With PBE, we obtain for a Nb₂WMo₂(110) slab (No. 12) (12.7 Å film) (remark: doubtful: it includes the strain energy of another functional's geometry) a surface formation energy of 2.83 J m⁻².

With PBE, we obtain for the (100) surface of Mo2CoS4 (C2/m) (5.5 Å film) (remark: doubtful: it includes the strain energy of another functional's geometry) a surface formation energy of 2.43 J m⁻².

Calculations on an ordered Ge₀.₅Si₀.₅O₂(001) slab (No. 113) (16.7 Å film) with PBE+D3(BJ) (remark: doubtful: it includes the strain energy of another functional's geometry) yield a surface formation energy of 2.66 J m⁻².

With revTPSS, we obtain for a ferroelectric sodium nitrite(110) slab (14.8 Å film) (remark: doubtful: it includes the strain energy of another functional's geometry) a surface formation energy of 0.08 J m⁻².

Calculations on a MgZn₂O₃(11-20) slab (No. 156) (9.8 Å film) with MACE-MPA-0 (machine-learned potential) yield a surface formation energy of 1.07 J m⁻².

Calculations on a PbSnSeTe(11-20) slab (No. 160) (6.6 Å film) with PBEsol yield a surface formation energy of 0.45 J m⁻².

Calculations on an anti-CdCl2-type dicesium oxide(11-20) slab (10.3 Å film) with r2SCAN+D4 (remark: doubtful: it includes the strain energy of another functional's geometry) yield a surface formation energy of 0.27 J m⁻².

Calculations on a MnCrGe₂(110) slab (No. 225) (6.2 Å film) with MACE-MPA-0 (machine-learned potential) yield a surface formation energy of 0.59 J m⁻².

Calculations on a NiCu₂Al(11-20) slab (No. 156) (4.0 Å film) with MACE-MPA-0 (machine-learned potential) yield a surface formation energy of 1.45 J m⁻².

Calculations on a wurtzite indium monoarsenide(10-10) slab (No. 186) (15.1 Å film) with r2SCAN (remark: doubtful: it includes the strain energy of another functional's geometry) yield a surface formation energy of 0.50 J m⁻². In experiments on InAs (F-43m), the surface energy is 0.43 J/m² (single crystal, (110) face, indentation).

Calculations on the (100) surface of Ti2GeSi3 (C2) (8.4 Å film) with PBE (remark: doubtful: it includes the strain energy of another functional's geometry) yield a surface formation energy of 1.74 J m⁻².

Calculations on the (010) surface of HfWO4 (Cmmm) (6.9 Å film) with PBEsol yield a surface formation energy of 0.97 J m⁻².